Simulation summary

formula  system  method  remark  energy of the final state relative to the neutral passivated site alone [eV]
a Si dangling bond (backed by three C) near the interface of SiO2 on the polar faces of 4H-SiC  0.8 Å into the 4H-SiC from interface 1, the Si face, (0001), of 4H-SiC against SiO2, total charge 0, reaction: Si-H → bare Si + H in a nearby bond  RPBE  one path at one site in one model; the bonds that change differ from those named; the same calculation in HSE06 missed its lab check  2